orthorhombic InTiF5 (Imm2), (010) slab, slab thickness = 4.5 Å by r²SCAN (remark: doubtful: it includes the strain energy of another functional's geometry) -> surface energy per unit area 0.2 J/m2
C14 Laves phase ScTc2, (10-10) slab, slab thickness = 13.5 Å by GAM (remark: doubtful: it includes the strain energy of another functional's geometry) -> surface energy per unit area 2.3 J/m2
cubic NpP (Pm-3m) by MACE-MPA-0 (machine-learned potential) -> Hill shear modulus 27.08 GPa, E_Hill 75.82 GPa, C11 171.4 GPa, C12 103.5 GPa, C44 23.27 GPa, ν_VRH 0.400
A15 Mo, (001) slab, slab thickness = 8.1 Å by LDA (remark: doubtful: it includes the strain energy of another functional's geometry) -> surface energy per unit area 3.2 J/m2; vs expt.: Mo (phase not stated): mean surface energy = 2.63 J/m² (at melting point, in vacuum, zero creep)
Ga3AlN3P (Pm), Si substituting for N (site 1 of 3), 1 in 12 by r2SCAN+D3(BJ) -> net spin magnetization integrated over the cell 1 μB, largest local spin magnetic moment μ_spin 0.212 μB
Y2Rh3PdIn2 (P3m1), neutral In-on-Pd antisite, 32-atom cell by r²SCAN -> average outward displacement of the defect's nearest neighbors 0.045 Å, displacement d_max of the most displaced host atom 0.183 Å
monoclinic Y2Sc4InN7 (C2/m), neutral Sc vacancy (VSc) (site 1 of 2), 42 atoms per supercell, pure elements as reference by r²SCAN -> energy of formation 10.1 eV
monoclinic Ag4Cu3 (C2/m), (110) slab, slab thickness = 10.9 Å by LDA (remark: doubtful: it includes the strain energy of another functional's geometry) -> surface energy per unit area 1.5 J/m2
Mg6Pt2Ag (P-3m1), (10-10) surface, 4.0 Å film by r²SCAN -> work function φ 3.1 eV
monoclinic K2MgZrSe2S2 (P2/m) by PET-MAD-S 1.6 (machine-learned potential) -> atomic volume 25 Å³ per atom
HfMnIr2Co2Al2 (P-4m2), neutral Co-on-Hf antisite, 32-atom cell, from the pure elements by MACE-MPA-0 (machine-learned potential) -> energy of formation 2.0 eV
rhombohedral Zr2Ti3Ir (R-3m), Hf at the Ti position (HfTi), 1 of 12 replaced by GGA-PBEsol -> energy of substitution 0.3 eV
cubic IrRhZnIn (P-43m) by r²SCAN -> bulk modulus B_0 199 GPa
monoclinic TaNi5 (C2/m), (100) slab, slab thickness = 3.8 Å by optB88-vdW (remark: doubtful: it includes the strain energy of another functional's geometry) -> surface energy per unit area 2.8 J/m2
CuSbSF2 (Cmcm) by vdW-DF-cx (remark: doubtful: it relaxed to a cell whose proportions differ from the given one's by over 8%) -> m_e* 0.49 m₀
orthorhombic Sb4SeTe5 (Imm2), (100) slab, slab thickness = 4.3 Å by r²SCAN (remark: doubtful) -> density of states within about 0.2 eV of the Fermi energy 0.343 states/eV per atom
hexagonal AgIn (P6/mmm) by PET-OMat-S (machine-learned potential) -> atomic volume 24 Å³ per atom
Cr3Si-type Mo3Sn, Lu at the Sn position (LuSn), 1 of 8 replaced by MACE-MPA-0 (machine-learned potential) -> energy of substitution 1.1 eV
orthorhombic La2InBi5 (Cmmm) by r²SCAN -> lattice parameter along the a axis 9.671 Å, lattice parameter b 9.963 Å, unit-cell parameter c 5.119 Å
tetragonal Sn4GeSe5 (I4) by GGA-PBEsol -> softest optical mode frequency at q = 0 (negative if unstable) 25.59 cm⁻¹
trigonal Y3PTe2 (P-3m1), (10-10) slab, slab thickness = 10.7 Å by HSE (remark: doubtful: it includes the strain energy of another functional's geometry) -> surface energy per unit area 1.0 J/m2
tetragonal Mg2Rh4SnGe (P4/mmm), neutral Ge on the Mg site (GeMg) (14-fold site), 32-atom host supercell by r²SCAN -> density of states within about 0.4 eV of the Fermi energy 0.474 states/eV per atom
InSbTe2 (R-3m), (10-10) surface, 3.8 Å film by SCAN+rVV10 (remark: doubtful: it includes the strain energy of another functional's geometry) -> surface energy per unit area 0.4 J/m2
rhombohedral Ni2CuAl4 (R-3m), (11-20) slab, slab thickness = 10.1 Å by rMS-RPBEl (remark: doubtful: it includes the strain energy of another functional's geometry) -> surface energy per unit area 1.5 J/m2